HSE06 run on α-gallium oxide, iridium dopant on a gallium site, 1 out of 16 finished: calculated ε(lowest unoccupied) − ε(highest occupied) = 2.718 eV
HSE06 run on triclinic MnAuK2Br6 (#2), cesium dopant on a potassium site, 1 out of 6 finished: calculated ε(lowest unoccupied) − ε(highest occupied) = 1.422 eV, total spin magnetic moment of the cell = 12 μ_B, largest local magnetic moment (spin contribution) = 4.066 μ_B
BLYP run on Ag2GeSTe2 (Cm) finished: calculated ε(lowest unoccupied) − ε(highest occupied) = 0.000 eV
LDA run on orthorhombic VMgO3 (#63), sulfur dopant on an oxygen site (2-fold site), 1 out of 24 finished: calculated ε(lowest unoccupied) − ε(highest occupied) = 0.411 eV